DFT results

monoclinic VCrFeO₇ [Cc, No. 9] was studied in DFT-PBE, where its cell volume per atom equals 28.0 Å3/atom.

Within r²SCAN+rVV10, orthorhombic NiSiS [Pca2₁, No. 29] is found to have a cell volume per atom of 13.8 Å3/atom.

monoclinic LiAlC₂N₄ [C2/c, No. 15] was studied in DFT-r2SCAN, where its cell volume per atom equals 9.9 Å3/atom.

Within DFT-r2SCAN, orthorhombic CuTi₅P₂ [Cmcm, No. 63] is found to have a cell volume per atom of 14.7 Å3/atom.

orthorhombic Ir₂Ru₃V₃ [Cmmm, No. 65] was studied in DFT-r2SCAN, where its cell volume per atom equals 13.6 Å3/atom.

VReBr6 [P31m] was studied in r²SCAN+U, where its cell volume per atom equals 30.8 Å3/atom.

hexagonal CaLiAs [P6₃/mmc, No. 194] was studied in DFT-r2SCAN, where its cell volume per atom equals 20.7 Å3/atom.

cubic ordered Cs₀.₅K₀.₅PbF₃ [Fm3̄m, No. 225] was studied in DFT-r2SCAN, where its cell volume per atom equals 22.2 Å3/atom.

Within r²SCAN+U, Mn2Sc2O7 [Fd-3m] is found to have a cell volume per atom of 10.0 Å3/atom.

orthorhombic BiPbOSF [Pnma, No. 62] was studied in r²SCAN+rVV10, where its cell volume per atom equals 19.3 Å3/atom.

orthorhombic VFeCoO₄ [Imma, No. 74] was studied in DFT-r2SCAN, where its cell volume per atom equals 10.5 Å3/atom.

Within r²SCAN+rVV10, triclinic SbAs₃Se₆ [P1, No. 1] is found to have a cell volume per atom of 26.8 Å3/atom.

tetragonal BiMnLi [P4/nmm, No. 129] was studied in DFT-r2SCAN, where its cell volume per atom equals 22.3 Å3/atom.

(AsCl3)2(Cl2)2(Br2Cl2) [P-1] was studied in PBE+D3, where its cell volume per atom equals 31.2 Å3/atom.

triclinic PdAgF₆ [P1̄, No. 2] was studied in DFT-PBE, where its cell volume per atom equals 14.6 Å3/atom.

Within DFT-HSE06, monoclinic Hf₂Cs₂O₅ [C2/m, No. 12] is found to have a cell volume per atom of 20.5 Å3/atom.